Simulation summary

ZrSnSSe3 (Pmn21), isolated sheet, number of layers: 1
functional: TASK
computed band gap: 0.5 eV

iron(II) fluoride (C2/m)
functional: LDA
remark: not the ground state
computed band gap: 0.0 eV

CaZnPtGe2 (I-4m2), (100) surface, 4.2 Å film
functional: PBEsol
work function: 3.7 eV

HfZr4TiSi4 (P4/m), neutral Ti_Zr center, 30-atom supercell
functional: r2SCAN
density of states within about 0.4 eV of the Fermi level: 0.753 states/eV per atom